DFT results

We ran PBEsol on HSE06 geometries on F on C's site next to vanadium (V, which isn't a vacancy) on Si's site in 4H-SiC [P63mc] (4H polytype, charge 0, spin 1, on the hexagonal site of Si and the quasi-cubic site of C, about Cs symmetry, nucleus: Si with 4 C at 1.87 to 1.90 Å, 3.16 Å from the atom with the most spin, mean of 2 alike) (remark: the isotropic part lacks core polarization) and found that its isotropic hyperfine constant a(²⁹Si) is -10.3 MHz and its ²⁹Si anisotropic HFCC A_aniso (A∥ = A_iso + 2A_aniso) is -0.56 MHz. We ran PBEsol on HSE06 geometries on a substitutional bismuth atom adjacent to a substitutional gold atom in Si (charge -1, spin 1/2, about C1 symmetry, nucleus: Si with 4 Si at 2.32 to 2.36 Å, 6.08 Å from the atom with the most spin) (remark: the isotropic part lacks core polarization) and found that its isotropic hyperfine constant a(²⁹Si) is -22.0 MHz and its ²⁹Si anisotropic HFCC A_aniso (A∥ = A_iso + 2A_aniso) is -2.48 MHz.